{"formula": "hydroxylated monoclinic ZrO2(-111), with 4.5 bridging OH per nm²", "case": "C atom (bonded to 2 C and S) of intact adsorbed PhSH, coverage 0.75 per nm²", "xc": "HSE06 ΔSCF on r2SCAN+rVV10 geometries", "remark": "not checked against measurements; at best metastable, as a reacted form is lower", "core-level C 1s binding-energy shift (relative to C bonded to 2 C and S in gaseous PhSH) [eV]": -0.60}